DFT results

We ran r2SCAN+rVV10 with HSE06 band edges on Sn on In's site in CdInAsS (R3m) (in the growth that favours it most) and found that its E$_{form}$ at the VBM (q = +1) is -0.64 eV and its E$_{form}$ at the VBM (q = 0) is 0.27 eV.